DFT results

Within ωB97M-V/SMD//B3LYP-D4 with no outer waters, [SnF6]2- in aqueous media (octahedral coordination, spin singlet) is found to have an intrinsic atomic orbital partial charge on tin of 2.15 e and a mean partial charge per fluorine ligand in the intrinsic atomic orbital basis of -0.69 e. Within ωB97M-V/SMD//B3LYP-D4 with no outer waters, the [SnF4(H2O)2] species in an aqueous medium (octahedral coordination, spin singlet) is found to have an intrinsic atomic orbital partial charge on tin of 2.17 e, a mean partial charge per fluorine ligand in the intrinsic atomic orbital basis of -0.65 e, a mean q_IAO per H₂O ligand of 0.22 e and an IAO charge on the most positive H of 0.458 e. aqueous [Sn(C2H3O2)(OH)3(H2O)2] (distorted octahedral, singlet, ligand bound by 1 carboxyl O; ligand, in any protonation state: acetate) was studied in ωB97M-V/SMD//B3LYP-D4 with no outer waters, where its intrinsic atomic orbital partial charge on tin equals 1.96 e, its intrinsic atomic orbital charge on the acetate ligand equals -0.55 e, its mean q_IAO per H₂O ligand equals 0.14 e, its mean IAO partial charge on the OH ligands equals -0.57 e and its IAO charge on the most positive H equals 0.443 e.